Calculated properties

With HISS, we obtain for O_i near the SiO2/Si0.75Ge0.25(001) interface, Si0.75Ge0.25 coherently strained to Si (Si0.75Ge0.25 side of interface 1, 1.7 Å in, coordinated by 3 Si when charged +2 and by 2 Si when charged 0) (remark: one site in one model; one charge is only metastable; its rebonding leaves an atom further out short of a bond; the same calculation in HSE06 missed its lab check) a transition level above valence band of Si0.75Ge0.25 (+1/0) of -1.23 eV.